First-principles data

MgCd2SSe2 (P-3m1), on the lattice of MgPb2SSe2 / r²SCANh / computed VBM–CBM gap 1.19 eV